Calculated properties

We ran r2SCAN+rVV10 on an N atom (bonded to 3 F, and to Ti of the surface) of intact adsorbed NF3 on bare anatase-phase TiO2 (101) substrate (adsorbate coverage of 0.86 per nm²) (remark: at best metastable, as a reacted form is lower) and found that its shortest bond length N-F is 1.36 Å, its longest bond length N-F is 1.37 Å, its bond length N-Ti (to the surface) is 2.52 Å and its height above the adsorbate-free surface's top heavy atom is 1.6 Å.
When an N atom (bonded to 3 F, and to Zr of the surface) of intact adsorbed NF3 on bare (-111) surface of monoclinic ZrO2 (adsorbate coverage of 0.75 per nm²) is calculated with r2SCAN+rVV10 (remark: at best metastable, as a reacted form is lower), the shortest bond length N-F is 1.36 Å, the longest bond length N-F is 1.38 Å, the bond length N-Zr (to the surface) is 2.66 Å and the height above the adsorbate-free surface's top heavy atom is 1.2 Å.